{"formula": "the gas-phase dissociative electron attachment e⁻ + TiCl3(O2CH) → TiCl3 + O2CH⁻", "xc": "CCSD(T)//ωB97X-D3(BJ)", "remark": "not checked against measurements; some of this molecule's thresholds have a large triples correction", "0 K thermochemical limit for the reaction [eV]": 0.75}
{"formula": "TaC (tantalum carbide)", "sg": "Fm-3m, #225", "case": "P at an interstitial site, kick-out geometry (lowest energy), P in the C site with the ejected C nearby, 1 C neighbours of P, host C moved off lattice positions, P2(g) reference", "xc": "RPBE on rescaled r2SCAN geometries", "remark": "not checked against measurements; the small cell strains the interstitial, raising its energy", "dissolution energy neglecting zero-point vibrations [eV]": 6.24, "zero-point-corrected dissolution energy (zero-point term from r²SCAN) [eV]": 6.29}
{"formula": "Cl at the coincidence interface of Cu(111) with two sheets of 2H-MoS2", "case": "one impurity atom per 1.04 nm², near-coincidence match of 19:12 surface cells, in-plane rotation 6.6°, misfit accommodated by straining MoS2 -0.2% and -0.2%", "xc": "r2SCAN+rVV10", "remark": "the same calculation in r2SCAN missed its lab check; an idealized interface, with no sites tried inside the MoS2; includes a transfer of charge that parted faces wouldn't have", "Rice-Wang strengthening energy per solute atom (positive = strengthening, negative = embrittling), solute remaining on the MoS2 surface [eV]": 0.31, "ΔW_sep/A, solute on the MoS2 fracture surface [J m-2]": 0.05}
{"formula": "Ga7AlAs8", "sg": "F-43m", "case": "interstitial Mo, an ordered alloy", "xc": "DD-RSH-CAM", "remark": "a lower state may be missing; a further charge may be stable; this method missed its lab check", "most positive stable charge [e]": 2, "lower limit of the stable charge states [e]": 0.00}
{"formula": "Si(111) with a single fluorine atom chemisorbed on each first-layer silicon atom", "case": "etch step Cl2(g) → Cl (on a further Si) + Cl (on a further Si), with the surface's Si-Si and Si-Si parted, and Si-F formed (the first reaction of Cl2 near the Si-Si back bond of (*Si)SiF3; once the site has reacted with 2 F2), computational cell spanning 1.15 nm² in the surface plane", "xc": "r2SCAN+rVV10", "remark": "an adsorbed atom starts beneath the surface; its k-points omit Γ, so the gap may be too wide", "calculated band gap of the thin slab before the reaction step, including surface states [eV]": 1.50, "calculated transition-state bandgap of the thin slab with surface states [eV]": 0.86}
{"formula": "inward transport of nitrogen atoms at the (10-10)-oriented ruthenium surface", "case": "10.1 nitrogen adatoms per square nanometer (7 per cell), all left on the surface but the most weakly bound, which moves from its best surface site to its best buried site no deeper than 2.15 Å", "xc": "r2SCAN+rVV10 on rescaled rev-vdW-DF2 geometries", "remark": "not checked against measurements; metastable, as a structure with two adatoms bonded lies lower; the saddle leads to a state with another adatom moved", "Ea (overall, without ZPE) [eV]": 0.95}
{"formula": "an O vacancy with added N near the interface of amorphous HfO2 on amorphous InGa3Zn2O8", "case": "2.0 Å into the amorphous HfO2 from interface 1", "xc": "HISS", "remark": "one site in one model; one charge is only metastable; the defect moves or rebonds away from this site; includes a wider rearrangement of the stack; the same calculation in HSE06 missed its lab check", "+3/+2 trap level above the valence band edge of amorphous InGa3Zn2O8 [eV]": 3.85}
{"formula": "self-trapped holes (a peroxide at charge +2) in amorphous In-Ga oxide (In:Ga = 1:5)", "case": "averaged over sites at the valence band maximum, Fermi level at the CBM, relative to the defect-free film", "xc": "DD-PBE0", "remark": "a learned potential made the glass; not checked against measurements, and a related check on crystals missed", "energy required to form the defect in charge state +2 [eV]": 5.27}
{"formula": "hydroxyl-covered wurtzite-type ZnO(0001) bearing 5.6 bridge-bonded OH groups per square nanometer", "case": "surface Zn atom (bonded to 3 O, and to O of the adsorbate; 1.2 Å below the adsorbate-free surface's top heavy atom) beside the adsorbed product of the step O-InMe(dmp)* + H2O → O-In(OH)(dmp)* + CH4 (earlier: InMe2(dmp) binds at O-H and loses Me as CH4; dmp = 3-dimethylaminopropyl), adsorbed at an areal density of 0.92/nm²", "xc": "PBEsol ΔSCF on r2SCAN+rVV10 geometries", "remark": "its lab check passed, but had no case like this; the slab has an unscreened polarization field; the slab's own field lowers the top's lines by roughly 0.2 eV against the substrate's; the product may have lower forms", "binding energy offset of the zinc 2p3/2 photoemission peak from the substrate's own peak [eV]": -0.01}
{"formula": "amorphous LaAlO3", "case": "one He atom, at one cell's bottleneck, in a ring of 2 Al, 2 La and 4 O atoms, centred 1.79 Å from the nearest atom of the undisturbed glass, closest contact He to O 2.08 Å", "xc": "PBE0-D3(BJ) on r2SCAN+rVV10 geometries", "remark": "not checked against measurements; a learned potential made the glass", "Ea for permeation (highest transition state on the easiest route through the glass vs. the free gas) [eV]": 0.97, "diffusion barrier (highest point on the lowest-barrier path through the glass, relative to the lowest-energy site) [eV]": 0.88}
{"formula": "C (carbon)", "sg": "Fd-3m, #227", "case": "C-Si pair (C_i–Si_C), charge +1, C1 but nearly Cs symmetry, local vibrational mode: the 3rd highest of 3, mostly of atoms other than the defect's C", "xc": "DFT (r2SCAN)", "Δω_harm (¹²C→¹³C at defect C) [cm-1]": -1.7}
{"formula": "N on O's site in amorphous In-Zn oxide (In:Zn = 5:1)", "case": "charge -1, as a nitride ion, with N bonded to In at 2.14 Å, In at 2.24 Å, In at 2.28 Å, In at 2.33 Å, In at 2.48 Å", "xc": "DFT (r2SCAN)", "remark": "a learned potential made the glass", "highest harmonic vibrational frequency of the defect atoms (host fixed) [cm-1]": 557, "net Bader charge of that nitrogen atom [e]": -1.53}
{"formula": "beta-gallium oxide", "sg": "C2/m, #12", "case": "H-C pair (H_i–C_O), O site with 3 Ga ligands, mean bond length 1.91 Å, net spin moment 0 μB when the charge is +3 and 1 μB when it is +2, metastable geometry at charge +3", "xc": "HISS + one-dimensional multiphonon theory with HSE06 coupling", "remark": "it has rearranged away from the named sites; one charge is never the lowest (negative U); from an extrapolated curve; other routes probably dominate; such values missed their lab check badly, and real capture can be far faster", "σn(T = 300 K) for direct multiphonon capture of an electron at a defect of charge +3 [cm²]": 7.6e-18}
{"formula": "amorphous indium-gallium oxide (1:2 In:Ga)", "case": "12 O atoms (those within 4 Å of the defect) at an O vacancy (charge 0; the missing O was bonded to 2 In and 1 Ga; nearest metals Ga at 1.4 Å, In at 2.1 Å, In at 2.5 Å, Ga at 2.9 Å and Ga at 3.3 Å)", "xc": "DFT (r2SCAN)", "remark": "not checked against measurements; a learned potential made the glass", "mean initial-state ΔEB(O 1s) relative to the same atoms with no defect [eV]": 0.05}
{"formula": "TiC", "sg": "Fm-3m", "case": "In migration by the vacancy mechanism, on C's site, paired with a vacancy of C", "xc": "DFT (r2SCAN)", "m_In, lowest-energy state [μ_B]": 0, "ΔV_rel (ground state) [Å³]": 18.4, "nearest indium-titanium separation in the lowest-energy state [Å]": 2.46, "nearest indium-carbon separation in the lowest-energy state [Å]": 3.04}
{"formula": "reaction Ir(MeCp)(chd)* → Ir(chd)* + (MeCp)* on Ir(211) precovered with 5.5 H per nm²", "case": "1.82 nm² cell, chd: 1,3-cyclohexadiene", "xc": "harmonic transition-state theory on r2SCAN+rVV10//rev-vdW-DF2", "remark": "the same calculation in rev-vdW-DF2 missed its lab check on clean surfaces' barriers; an adsorbate's ring lies on the surface, and has nearly left its metal; may be too fast, as any rise to the separated fragments isn't counted", "base-10 logarithm of the forward reaction rate constant in s⁻¹ at 200 °C": 12.7, "base-10 logarithm of the forward reaction rate constant in s⁻¹ at 300 °C": 12.8, "base-10 logarithm of the forward reaction rate constant in s⁻¹ at 400 °C": 12.9}
{"formula": "monolayer ZrSSe on monolayer ZrS2, Se-Zr-S from the bottom, in AbC AbC stacking", "case": "stacking sequence read from the bottom up, capital letters denote anions, lattice-matched by strain", "xc": "r2SCAN+rVV10", "remark": "not checked against measurements", "vertical separation between the closest atomic planes of neighboring layers [Å]": 3.045, "potential step (top vacuum minus bottom vacuum) [mV]": 42.3, "interlayer C-mode frequency (rigid-layer approximation) [cm-1]": 19.6, "rigid-layer breathing mode frequency [cm-1]": 37.5, "interlayer charge transfer (electrons moved from the lower to the upper layer) [×10¹² cm⁻²]": -0.12}
{"formula": "F_O-doped cubic SrTiO3 (Pm-3m) at 4.17% O-site occupancy (2.1×10^21 cm^-3)", "case": "regularly spaced neutral dopants, constrained to the pristine r2SCAN cell", "xc": "DFT (r2SCAN)", "remark": "not checked against measurements; forms that distort the whole host were lower", "mean lattice strain Δa/a on cell relaxation [%]": 0.190, "Δa/a per unit doping concentration [Å³]": 0.91, "calculated lattice-strain component of ΔEg upon doping [eV]": -0.013}
{"formula": "amorphous InGaZnO_x (In/Ga/Zn molar ratio 2/3/1)", "case": "O atom (bonded to 1 In and 2 Ga; 3.40 Å from the defect) at an O vacancy holding one H (charge -1; as H on metal; the missing O was bonded to 1 In, 2 Ga and 1 Zn; nearest metals In at 1.6 Å, Ga at 2.0 Å, Ga at 2.1 Å, Zn at 2.7 Å and Ga at 3.5 Å)", "xc": "HSE06 on r2SCAN geometries", "remark": "such values missed their lab check; a learned potential made the glass; it may ionize in a larger cell; metals trap two of the electrons, and in HSE06 such forms are almost never as stable as charge +1", "¹⁷O quadrupole coupling C_Q (eQV_zz/h) [MHz]": 5.01}
{"formula": "orthorhombic Hf0.5Zr0.5O2(100)/amorphous SiO2 stack", "case": "Hf atom (bonded to 6 O at 1.97 to 2.40 Å; 3.1 Å from the defect's centre; 1.3 Å into the orthorhombic Hf0.5Zr0.5O2 from the interface) at an O vacancy with added N (charge +5; 1.4 Å into the amorphous SiO2 from the interface) in a stack", "xc": "hybrid DFT (HSE06)", "remark": "one small model of the interface; the alloy is an ordered stand-in; includes a wider rearrangement of the stack; atoms move off their sites", "IAO partial charge on Hf in the ground state [e]": 1.56}
{"formula": "HfZrO4", "sg": "Pc", "case": "F on O's site next to interstitial H, on the O site with 1 Hf + 2 Zr neighbours at a mean 2.11 Å, net spin 1 μB at charge -1 and 0 μB at charge -2", "xc": "DFT (r2SCAN)", "remark": "one charge is never the lowest (negative U); such values missed their lab check", "Franck–Condon shift dFC in charge state -1, from the geometry of charge state -2 [eV]": 1.22}
{"formula": "step AlI3* → AlI2* + I* on Cp-precovered NiAl(110) (Al/Ni termination, 3.7 Cp nm⁻²)", "case": "1.64 nm² of surface per periodic cell", "xc": "harmonic transition-state theory on optB88-vdW//rev-vdW-DF2", "remark": "the same calculation in rev-vdW-DF2 missed its lab check on clean surfaces' barriers; the barrier may be too high, as the path starts above the reactants' lowest state; the saddle has no imaginary mode on a rigid slab; any barrier to entering the layer is left out; may be too fast, as any rise to the separated fragments isn't counted", "log10 of the reactive sticking probability at 300 °C, assuming no blocking by the layer": -4.8}
{"formula": "oxygen vacancy near the a-ZrO2/a-SiO2 interface", "case": "site with 1 Si and 2 Zr neighbors in amorphous SiO2, 0.3 Å away from interface 2", "xc": "TASK", "remark": "one site in one model; a metastable level in HSE06; the same calculation in HSE06 missed its lab check", "+1/0 trap level above the valence band edge of amorphous ZrO2 [eV]": 2.73}
{"formula": "V_O near the orthorhombic HfO2(100)/amorphous SiO2 interface", "case": "depth 5.8 Å in o-HfO2 (from interface 1), 3-fold Hf-coordinated site", "xc": "DFT (r2SCAN)", "remark": "one site in one model; the same calculation in HSE06 missed its lab check", "defect charge transition energy (+2/+1) above the valence band edge of orthorhombic HfO2 [eV]": 2.87, "defect charge transition energy (+1/0) above the valence band edge of orthorhombic HfO2 [eV]": 3.36, "defect charge transition energy (0/-1) above the valence band edge of orthorhombic HfO2 [eV]": 4.45, "defect charge transition energy (-1/-2) above the valence band edge of orthorhombic HfO2 [eV]": 4.52}